formula, space group, case, functional, remark, total magnetization of the cell [Bohr magnetons], largest atomic spin magnetic moment [Bohr magnetons]
In7As3Sb4, R3m, "Sn_Sb defect (site 4 of 4), 8.33% Sn-doped", BEEF-vdW, doubtful, 0.257, 0.030